First-principles data

| Formula | Symmetry | System | Theory | Remark | Result |
|---|---|---|---|---|---|
| GaAlSb2 | P-4m2, no. 115 | interstitial W, ordered alloy, chemical potentials referenced to the elemental phases | rev-vdW-DF2 with HSE06 band edges | a lower state may be missing; not checked against measurements | defect formation energy E^f for a mid-gap Fermi level 4.24 eV; defect charge state q (EF at midgap) 0.00 e |
| HfZrO4 | Pc | Co on Hf's site, polar orthorhombic phase, Hf and Zr in alternate (001) planes, charge +1, spin 1, about C1 symmetry, nucleus: O with 1 Co at 1.88 Å, 1 Hf at 2.14 Å and 2 Zr at 2.15 to 2.30 Å, 1.88 Å from the atom with the most spin | r2SCAN on HSE06 geometries | a lower, rearranged state exists; the ground state is unsure; in a test radical the isotropic part was over 25% off the all-electron value | isotropic ¹⁷O HFCC 1.81 MHz; uniaxial hyperfine constant b of the oxygen-17 nucleus (A∥ = a + 2b) 2.73 MHz |
| dissociation of adsorbed SiH3CH3 into SiH2CH3* and H* on Si-terminated NiSi2(111) bearing 5.2 CH2CHCH2 per nm² | - | supercell area of 1.15 nm² | rev-vdW-DF2 | not checked against measurements; the surface itself rearranges; the layer has a lower arrangement that the search missed; the search may have missed a lower arrangement of the layer | ΔrE for separately adsorbed species -0.37 eV |
| Ti2AlC | P63/mmc | MAX-phase structure, in tension along [2-1-10], other stresses relaxed | DFT-r2SCAN | - | transverse strain along [0001] at 15% tensile strain -2.6 %; transverse strain along [0001] at 17.5% tensile strain -3.0 %; transverse strain along [0001] at 20% tensile strain -3.4 %; transverse strain along [0001] at 21.2% tensile strain -3.7 %; transverse strain along [0001] at 22.5% tensile strain -3.9 % |
| PtAl2 | Fm-3m | free-standing 1.88 nm thick (110) film, 9 atomic layers, 300 K, current along [1-10] | RPBE on rescaled r2SCAN geometries | not checked against measurements | width-normalised ballistic conductance for a chemical potential shift of -0.2 eV 16.3 G₀/nm; width-normalised ballistic conductance for a chemical potential shift of -0.1 eV 16.2 G₀/nm; width-normalised ballistic conductance for a chemical potential shift of +0.1 eV 15.6 G₀/nm; width-normalised ballistic conductance for a chemical potential shift of +0.2 eV 16.9 G₀/nm |
| cleavage of the Si–Br bond in Si(SiH3)3–Br (a cluster model of halogen-etched silicon) by HF in aqueous solution | - | plus 6 explicit H2O, etchant conc. 1 M, proceeding associatively | ωB97M-V/SMD//B3LYP-D4 | this method missed its lab check; rough, as its top isn't a saddle | Gibbs free energy of activation ΔG‡ at 25 °C for the greatest climb from the reactants or any previously reached minimum 33.8 kJ mol⁻¹; lg(k/s⁻¹) per bond from Eyring theory at 25 °C and c(etchant) = 1 mol/L 6.9; log_10 of the per-bond second-order Eyring rate constant (M⁻¹ s⁻¹) at 25 °C in the dilute limit 6.9 |
| copper | Fm-3m, no. 225 | (111) cleavage with Ag replacing Cu atoms at the fracture plane, Ag coverage 6.03 atoms nm⁻² or 1 per 3 primitive 1×1 cells, no net cell charge, cleavage through a 2.06 Å interlayer gap | DFT-r2SCAN | this method missed its lab check | change in relaxed work of separation per Ag atom (bulk-to-surface segregation energy, negative if embrittling) -0.56 eV; relative change in relaxed work of separation with respect to the pure crystal -17.1 % |
| bare (110)-oriented Mo | - | band of the symmetric C-H stretch of CH2 bonded to C and three Mo (one mode per cell) at the reacting site before the step Et* → CH2=CH2* + H* (earlier: Et is adsorbed alone), 1.1 nm² surface cell | DFT-PBEsol | - | d_avg of the bonds involved in the stretching mode 1.145 angstrom |
| Hf2Si2O5N2 with an amorphous structure | - | reaction Hf-O + NH3 → Hf-NH2 + H-O of one molecule with one Hf-O bond, breaking one 2.02 Å bond, chosen for its low saddle-point energy, between an attacked Hf with 6 O ligands and a leaving O linking 2 Hf at an angle of 104° | r2SCAN+rVV10 | not checked against measurements; a learned potential made the glass; other bonds change too; the search is unsure in glasses with a metal; includes a lasting rearrangement of the glass | encounter complex energy relative to the infinitely separated molecule and glass -0.52 eV |
| bare β-Ga2O3(010) | - | C atom (in C4H10Ga; bonded to 3 H and C; 2.4 Å above the adsorbate-free surface's top heavy atom) of reacted GaEt3 (split into C4H10Ga (on O) and C2H5 (on Ga)), coverage 0.73 per nm² | HSE06 ΔSCF on r2SCAN+rVV10 geometries | not checked against measurements; the surface is metastable, as it has a lower form; other products may be lower | ΔBE(C 1s) vs. C bonded to 3 H and C in GaEt3(g) -0.24 eV |
| bixbyite dysprosium oxide | - | Dy-site Bi, at the 8a Wyckoff position with 6 O nearest neighbours, average distance 2.28 Å | r2SCAN with HSE06 band edges | such peaks were too low in GaN | emission peak energy for radiative electron capture in charge state +2 2.51 eV |
| zirconium disilicide | Cmcm, no. 63 | Si-site Ca, most stable of the symmetry-inequivalent sites, chemical-potential limits from the pure elements or the onset of spontaneous vacancies, other compounds neglected | PBEsol on r2SCAN geometries | not checked against measurements | dissolution energy of Ca from bulk Ca (Zr-rich) 1.12 eV; dissolution energy of Ca from bulk Ca (Si-rich) 2.26 eV |
| gas-phase ligand exchange CpRu(CO)2Et + BCl3 → CpRu(CO)2Cl + BCl2CH2CH3 | - | - | transition-state theory with Eckart tunneling on PW6B95-D3(BJ)//ωB97X-D3(BJ) | not checked against measurements | log₁₀ of the rate coefficient in cm³ molecule⁻¹ s⁻¹ at 100 °C in the high-pressure limit -20.7; log₁₀ of the rate coefficient in cm³ molecule⁻¹ s⁻¹ at 200 °C in the high-pressure limit -19.6; log₁₀ of the rate coefficient in cm³ molecule⁻¹ s⁻¹ at 300 °C in the high-pressure limit -18.8; log₁₀ of the rate coefficient in cm³ molecule⁻¹ s⁻¹ at 400 °C in the high-pressure limit -18.3 |
| second transition state in the aqueous cleavage of the Si-H bond of SiH2(SiH3)-H (a cluster model of silicon) by F⁻ with NH4⁺ | - | 3 further explicit waters, etchant at 1 mol/L, its parts already together, associative path; at this point: Si-H breaks and H transfer | B3LYP-D4/C-PCM | - | silicon–hydrogen separation along the bond to the leaving group 1.920 angstrom; imaginary frequency magnitude 596 cm^-1 |
| hafnon (hafnium silicate) | - | defect pair of Si-site Al and O-site N, charge +1, spin 1/2, about C1 symmetry, nucleus: O with 1 Si at 1.60 Å and 2 Hf at 2.13 to 2.33 Å, 2.49 Å from the atom with the most spin | DD-PBE0 on HSE06 geometries | this charge is never the stable one | isotropic ¹⁷O HFCC -9.10 MHz; uniaxial hyperfine constant b of the oxygen-17 nucleus (A∥ = a + 2b) -8.59 MHz; electric quadrupole interaction constant eQV_zz/h of O-17 -2.92 MHz; atomic spin population (Voronoi partitioning) 0.048 electrons |
| rhenium cluster containing 5 atoms, supported on silver(111) | - | - | r2SCAN+rVV10 | this method missed its lab check; reactions weren't searched for, so a lower one may exist | relative energy of the surface-bond-cleaving geometry versus the lowest-lying intact geometry -0.59 eV |
| Si40C44H60 model of a-SiC:H at 42 at% H | - | reaction Si-H + CH3OH → Si-OCH3 + H2 of one molecule with one Si-H bond, at one 1.5 Å bond picked for a low transition state and for a low product, with the attacked Si bonded to 1 H and 3 C, and the leaving H to 1 Si | rev-vdW-DF2 on r2SCAN+rVV10 geometries | the same calculation in r2SCAN+rVV10 missed its lab check on reaction energies; the glass is a bond-switching model | E(reacted glass) + E(gas-phase by-product) − E(pristine glass) − E(gas-phase reactant) -0.99 eV |
| diamond-cubic Ge | Fd-3m | Al on Ge's site next to S on Ge's site, net spin 1 μB at charge 0 and 0 μB at charge -1 | DFT-HSE06 | it has rearranged away from the named sites; from an extrapolated curve; such values missed their lab check | lattice relaxation energy in charge state 0, starting from the relaxed structure of charge state -1 0.64 eV |
| cristobalite-like germanium diselenide | I-42d, no. 122 | Ge-site Au, growth conditions chosen to minimise the dopant's formation energy, chemical potentials of -0.18 eV (Au) and -0.9 eV (Ge) referenced to the elements | r2SCAN+rVV10 with HSE06 band edges | not checked against measurements | E_f(q = +3, EF = E_VBM) 1.83 eV; E_f(q = +2, EF = E_VBM) 1.46 eV; E_f(q = +1, EF = E_VBM) 1.51 eV; E_f(q = 0, EF = E_VBM) 1.88 eV; E_f(q = -1, EF = E_VBM) 2.58 eV; E_f(q = -2, EF = E_VBM) 4.31 eV |
| metal-ferroelectric-metal stack of (001)-oriented P4mm BaTiO3 and Cr(001) electrodes at zero bias | - | 16 cation planes thick, ending in TiO2 below and BaO above, bcc Cr strained to fit the film, abrupt single-domain model, polarized away from the top interface, reached by spontaneous reversal from the opposite polarity, at the interface that the polarization points toward | r2SCAN+rVV10 | not checked against measurements | 2D density of O(film)···Cr(electrode) close contacts 12.7 per nm²; d_min(O_film–Cr_electrode) 1.88 angstrom; average contact length d_avg from oxygen in the film to chromium in the electrode 1.88 angstrom; 2D density of Ti(film)···Cr(electrode) close contacts 31.8 per nm²; d_min(Ti_film–Cr_electrode) 2.68 angstrom; average contact length d_avg from titanium in the film to chromium in the electrode 2.77 angstrom |
| 4-atom Mg cluster on the bare NiAl(110) surface | - | minimum-energy configuration found, non-reacted with the surface | r2SCAN+rVV10 | this method missed its lab check | Eb/n relative to isolated adatoms (positive = attractive) 0.01 eV; E_detach (one atom to an isolated adatom) 0.12 eV; formation energy per atom with respect to bulk metal -0.25 eV; per-atom atomization energy of the supported cluster, to free atoms and the bare surface 2.06 eV; reaction energy for dissociation into adsorbed fragments of 2 and 2 atoms 0.17 eV |
| metathesis reaction SiH2F2 + AlH3 → SiH3F + AlH2F in the gas phase | - | - | CCSD(T)//ωB97X-D3(BJ) | not checked against measurements | ΔH_rxn at 298 K -37.9 kJ mol⁻¹ |
| Al2SbAs | P-4m2, no. 115 | Al-site Mo, ordered alloy, chemical potentials referenced to the elemental phases | r2SCAN+rVV10 with HSE06 band edges | not checked against measurements | defect formation energy E^f for a mid-gap Fermi level 2.88 eV; defect charge state q (EF at midgap) 1 e |
| interstitial H near the Al2SiO5/GaN(0001) interface | - | in the GaN layer, 1.8 Å from its Ga-polar (0001) boundary with Al2SiO5 (interface 1), +1 state bonded to 1 N, -1 state to 1 Ga | DFT-HSE06 | one site in one model; its depth differs with its charge; this method missed its lab check; includes rebonding | ΔQ between the relaxed geometries of charge states +1 and -1 11.5 amu^½ Å |